Computed values

We ran r²SCAN+rVV10 on the reaction Al* + 3 F* + Si(CH3)3(OCH3)(g) → Al vacancy + AlF2(OCH3)(g) + SiF(CH3)3(g) at a top Al atom (originally bonded to 2 O and 2 F) on non-crystalline Al2O3 with 7.2 F atoms per square nanometre (1.11 nm² surface cell) (remark: this method missed its lab check on which materials etch; one patch of a glass that a learned potential made; the surface is metastable, as it has a lower form) and found that its overall reaction energy per atom removed is 3.26 eV.

We ran r²SCAN on HSE06 geometries on a v(C)-Al(Si) pair in 4H-SiC (4H polytype, charge -2, spin 1/2, on the hexagonal site of Si and the quasi-cubic site of C, about Cs symmetry, nucleus: C with 4 Si at 1.87 to 1.94 Å, 1.94 Å from the atom with the most spin, mean of 2 alike) (remark: in a test radical the isotropic part was over 25% off the all-electron value) and found that its isotropic ¹³C hyperfine coupling a is 43.5 MHz and its axial ¹³C hyperfine coupling b (A∥ = a + 2b) is 7.68 MHz.

We ran r²SCAN+rVV10 on Zr substituting for Hf at the 180° domain wall on (010) in ferroelectric orthorhombic (Pca2_1) HfO2 (locally Pbca wall with tetragonal-mode reversal but no polar-layer shift, one q = 0 defect per 53 Å² of wall, located at (0, 0, 0) in the non-polar parent cell) and found that its shortest bond of Zr (at its best place at the wall) is 2.04 Å, its Bader charge of Zr (at its best place at the wall) is 2.69 e, its shortest bond of Zr (in its preferred domain) is 2.03 Å and its Bader charge of Zr (in its preferred domain) is 2.69 e.

When bare RuO2(110) is calculated with rev-vdW-DF2, the work function is 5.67 eV.

We ran r2SCAN on interstitially dissolved N at the [1-10] symmetric tilt Σ3 (111) grain boundary in CsCl-type RuAl (lowest-energy site, one solute atom per 0.62 nm²) and found that its shortest N-Al distance from the solute is 1.84 Å, its shortest N-Ru distance from the solute is 2.02 Å, its Bader charge of the N solute is -1.75 e and its Voronoi volume of the N solute is 9.7 Å³.

We ran PBE0-D3(BJ) on the gas-phase reaction HBr → Br + H (remark: not checked against measurements) and found that its reaction enthalpy at 298 K is 354.5 kJ/mol and its reaction entropy at 298 K and 1 bar is 91 J/(mol K).

We ran rev-vdW-DF2//r²SCAN+rVV10 on the reaction SiH3CH3(g) + H* → SiH2CH3* + H2(g) (exchange with a surface group; the two bonds swap partners) at a surface Ge atom next to Si on 2×1-reconstructed silicon (001) surface passivated with hydrogen (2.36 nm² supercell) (remark: not checked against measurements; a state may be no true minimum) and found that its reverse barrier (from the adsorbed products) is 2.01 eV.

We ran HSE06 ΔSCF on r²SCAN geometries on an O atom (neighbours Ga at 1.87 Å (which has 4 O), Ga at 1.90 Å (4 O), Zn at 2.10 Å (4 O), In at 2.38 Å (5 O); 2.35 Å from the defect) at interstitial H (charge -1; as H on metal; nearest metals In at 1.9 Å, In at 1.9 Å, Ga at 2.8 Å, Ga at 2.9 Å and In at 3.2 Å) in amorphous In-Ga-Zn oxide (In:Ga:Zn = 4:2:3) (remark: not checked against measurements; a learned potential made the glass; usually not the lowest form at this charge; without the cell's charged background, about 0.2 eV higher per unit of positive charge) and found that its core-level O 1s binding-energy shift (relative to its element's mean in the defect-free film) is 0.21 eV.

When an O atom (in C9H17HfN2O3; bonded to H and O, and to Hf of the surface; donating an H bond to O) of the adsorbed product of the step O-Hf(C5H5)(NMe2)2* + O3 → O-Hf(C5H5)(NMe2)(NMeCH2-OOOH)* (earlier: HfCp(NMe2)3 binds at O-H and loses NMe2 as HNMe2) on surface-hydroxylated m-HfO2(-111) (2.3 OH_t and 2.3 OH_br per nm²) (at a coverage of 0.76/nm²) is calculated with r²SCAN ΔSCF on r²SCAN+rVV10 geometries (remark: its lab check passed, but had no case like this; the product may have lower forms; less sure, as electrons probably drifted into a level that the hole pulls down), the core-level O 1s binding energy (from the vacuum level of the adsorbate-free surface, calibrated to one measured line) is 538.12 eV, the core-level O 1s binding-energy shift (relative to the substrate's own line) is 2.91 eV and the final-state (screening) part of the O 1s shift (relative to the substrate's own line) is 0.63 eV.

When the product complex of the gas-phase oxygen transfer RhCl(CO) + N2O → RhOCl(CO) + N2 (S = 1) is calculated with PBE0-D3(BJ)//ωB97X-D3(BJ) (remark: not checked against measurements), the enthalpy at 298 K relative to the separated reactants is -143.2 kJ/mol.

When an S atom (bonded to 3 Ru of the surface) of reacted COS (split into CO (on Ru) and S (on Ru)) on Ru(0001), with a quarter layer of O in hcp hollows (2×2) (coverage 0.99 per nm²) is calculated with PBEsol ΔSCF on r²SCAN+rVV10 geometries (remark: its lab check passed, but had no case like this; other products may be lower), the core-level S 2p3/2 binding energy (from the Fermi level, calibrated to one measured line) is 161.62 eV.

We ran r²SCAN on r²SCAN+rVV10 geometries on a surface O atom (bonded to H and Si, and to Hf of the adsorbate; 0.2 Å below the adsorbate-free surface's top heavy atom) beside the adsorbed product of the step In-O-H* + HfCl4 → In-O-HfCl3* + HCl (earlier: InMe3 binds at O-H and loses Me as CH4, then H2O replaces the grafted group's Me with OH, releasing CH4 (twice)) on (101) surface of α-cristobalite SiO2 with a single-silanol density of 4.9 nm⁻² (at a coverage of 0.61/nm²) (remark: the product may have lower forms) and found that its Bader charge of O (ground state) is -1.52 e and its Bader charge of O (with the core hole, counting its charge) is -0.96 e.

When BuSH adsorbed on bare NiAl(110) (intact molecule, surface coverage 1.08 nm^-2) is calculated with r²SCAN+rVV10, the net Bader charge on the adsorbate is 0.02 e and the work function change on adsorption is -1.03 eV.

When outward hopping of H at the Al termination of Al3Ti(110) (1.4 × 10¹⁴ H atoms/cm², migration from the most favorable site 2.15–4.3 Å deep to the most favorable one no deeper than 2.15 Å) is calculated with rev-vdW-DF2 (remark: not checked against measurements), the overall barrier (without zero-point energy) is 0.21 eV, the zero-point correction to the barrier is -0.01 eV and the rate prefactor (300 °C) is 7.6e+12 s⁻¹.

When Pbcn-phase HfO2 with Sc and Nb substituting 3.12% and 3.12% of the cations, respectively (stress-free, Hf30ScNbO64 SQS supercell, one configuration) is calculated with LDA (remark: not checked against measurements), the shortest edge of the pseudocubic cell is 4.874 Å, the middle edge of the pseudocubic cell is 5.143 Å and the longest edge of the pseudocubic cell is 5.644 Å.

We ran HSE06 on r²SCAN geometries on a Zn atom (bonded to 4 O; 2.70 Å from the defect) at interstitial H (charge -1; as H on metal; nearest metals Zn at 1.6 Å, Ga at 1.9 Å, Zn at 2.7 Å, Zn at 3.0 Å and Zn at 3.6 Å) in amorphous-phase InGaZnO4 (remark: such values missed their lab check; a learned potential made the glass; usually not the lowest form at this charge) and found that its quadrupole coupling C_Q of ⁶⁷Zn is -31.5 MHz.

We ran r2SCAN on cleavage on the (111) plane of CoSi2 (Fm-3m) (fluorite-type structure, cut between atomic planes 1.53 Å apart, with Si outermost on both sides) and found that its rigid separation energy (at a rigid opening of 1.4 Å) is 3.000 J/m², its rigid separation energy (at a rigid opening of 1.9 Å) is 3.231 J/m², its rigid separation energy (at a rigid opening of 2.6 Å) is 3.357 J/m², its rigid separation energy (at a rigid opening of 3.6 Å) is 3.435 J/m² and its rigid separation energy (rigidly separated, far apart) is 3.464 J/m².

We ran scalar-relativistic LDA on an isolated pair of neutral Mo and Bi atoms (lowest electronic state found, classical scattering by the repulsive part of the potential, by centre-of-mass energy) (remark: not checked against measurements) and found that its momentum-transfer cross section (at 100 eV) is 5.80 Å², its momentum-transfer cross section (at 300 eV) is 3.71 Å², its momentum-transfer cross section (at 1000 eV) is 2.11 Å² and its momentum-transfer cross section (at 3000 eV) is 1.18 Å².

When a freestanding (112)-oriented tetragonal ZrO2 (P42/nmc) thin film with a thickness of 7 cation layers (orientation given in the axes of a 3.6 × 3.6 × 5.2 Å cell, both faces clean) is calculated with r²SCAN+rVV10 (remark: not checked against measurements), the mean bond length of O bound to 2 cations (at the surface) is 2.04 Å, the mean Bader charge of O bound to 2 cations (at the surface) is -1.26 e, the mean bond length of O bound to 3 cations (at the surface) is 2.13 Å and the mean Bader charge of O bound to 3 cations (at the surface) is -1.32 e.

When aqueous-phase [Cd(C2H2N3)(H2O)5]+ (octahedral, singlet, ligand bound by 1 ring N; ligand, in any protonation state: 1,2,4-triazole) is calculated with B3LYP-D4/C-PCM with no outer waters, the bond length from Cd to the ligand's ring N is 2.225 Å, the shortest bond length from Cd to water is 2.342 Å and the longest bond length from Cd to water is 2.434 Å.

When an O atom (bonded to 1 In and 2 Ga; 3.50 Å from the defect) at an O vacancy holding one H (charge -1; as H on metal; the missing O was bonded to 2 In and 1 Ga; nearest metals Ga at 1.8 Å, In at 2.2 Å, In at 2.2 Å, Ga at 3.4 Å and In at 3.5 Å) in amorphous oxide with a metal composition of In:Ga:Zn = 2:3:1 is calculated with r2SCAN (remark: not checked against measurements; a learned potential made the glass; it may ionize in a larger cell; metals trap two of the electrons, and in HSE06 such forms are almost never as stable as charge +1; includes a lasting rearrangement of the glass; without the cell's charged background, about 0.2 eV higher per unit of positive charge; with the core hole its sign may differ), the initial-state O 1s binding-energy shift (relative to its element's mean in the defect-free film) is 0.26 eV and the initial-state O 1s binding-energy shift (relative to the same atom without the defect) is 0.10 eV.

When H2O adsorbed on H-terminated Si(100)-(2×1) with one H per dimer atom (intact molecule, surface coverage 0.85 nm^-2) is calculated with RPA+rSE@PBEsol//r²SCAN+rVV10 (remark: not checked against measurements), the adsorption energy (negative if bound) is -0.26 eV.

We ran r²SCAN+rVV10 on BuOH adsorbed on TiN(111), with a full layer of O in the places of the next N (intact molecule, surface coverage 1.08 nm^-2) (remark: an idealized termination; a bond of the surface opens) and found that its net Bader charge on the adsorbate is 0.12 e and its work function change on adsorption is -2.23 eV.

We ran DD-PBE0 on HSE06 geometries on the Cr(Si) defect in beta-Si3N4 (charge 0, spin 1, about Cs symmetry, nucleus: Si with 4 N at 1.71 to 1.74 Å, 2.94 Å from the atom with the most spin, mean of 4 alike) (remark: the isotropic part lacks core polarization) and found that its isotropic ²⁹Si hyperfine coupling a is -8.08 MHz and its axial ²⁹Si hyperfine coupling b (A∥ = a + 2b) is -0.88 MHz.